Calculated properties

Formula  Space group  System  Method  (0/+1) charge transition level above the VBM [eV]  Donor ionization energy (0/+1) [eV]
vysotskite (PdS)  P42/m  Cl on S's site  r2SCAN with HSE06 band edges  0.83  0.02